DFT results

[r²SCAN+rVV10] Ru(EtCp)2 adsorbed on GaN(0001), with OH on three in four of the top Ga atoms and H2O on the rest, coverage 0.95 per nm², intact (remark: the slab has an unscreened polarization field; the surface is metastable, as it has a lower form): smallest interatomic distance between non-bonded adsorbate C and surface H atoms = 2.33 Å